When N-decorated O vacancy near the interface of amorphous HfO2 on amorphous In3GaZn2O8 (0.1 Å into the amorphous HfO2 from interface 1) is calculated with HISS (remark: one site in one model; includes a wider rearrangement of the stack; the same calculation in HSE06 missed its lab check), the +5/+4 trap level above the valence band edge of amorphous In3GaZn2O8 is 1.78 eV and the +5/+1 trap level above the valence band edge of amorphous In3GaZn2O8 is 2.01 eV.
When a surface Cu atom (bonded to 9 Cu, and to La of the adsorbate; level with the adsorbate-free surface's top heavy atom) beside intact adsorbed LaCp3 on pristine Cu(111) (coverage 1.14 per nm²) is calculated with RPBE ΔSCF on r²SCAN+rVV10 geometries (remark: its lab check passed, but had no case like this; at best metastable, as a reacted form is lower), the binding energy of the Cu 2p3/2 photoemission line (zero at the Fermi level, calibrated using one measured line) is 932.72 eV and the Cu 2p3/2 relative binding energy (substrate line set to zero) is -0.09 eV.
We ran r²SCAN+rVV10 on a surface O atom (bonded to 2 Zr, and to C of the adsorbate; level with the adsorbate-free surface's top heavy atom) beside intact adsorbed CF3COOH on bare monoclinic ZrO2(-111) (coverage 0.75 per nm²) (remark: at best metastable, as a reacted form is lower; a bond of the surface opens) and found that its length of the shortest oxygen–zirconium bond is 2.18 angstrom, its longest O–Zr bond length is 2.21 angstrom and its substrate–adsorbate bond distance d(O–C) is 1.40 angstrom.
We ran transition-state theory on rev-vdW-DF2//r²SCAN+rVV10 on the etch step (*Ge)2(*GeH)Ge(SH) + HF(g) + HF(g) → (*Ge)2(*GeH)GeF + HF(g) + H2S(g) (HF replacing SH, with a second HF as the proton's relay) on Ge(100)-(2×1), with one SH and one H on each dimer, and every SH on the same side of the row (at a site where one Ge atom starts bonded to S at 2.26, Ge at 2.45, Ge at 2.46, Ge at 2.50 Å, 1.28 nm² cell) (remark: r2SCAN+rVV10 missed its lab check on barriers; the products lie above the transition state) and found that its base-10 logarithm of the forward rate constant in s⁻¹ at 25 °C, with the adsorbed state as the initial state is -0.5, its base-10 logarithm of the forward rate constant in s⁻¹ at 250 °C, with the adsorbed state as the initial state is 4.9 and its base-10 logarithm of the forward rate constant in s⁻¹ at 600 °C, with the adsorbed state as the initial state is 7.8.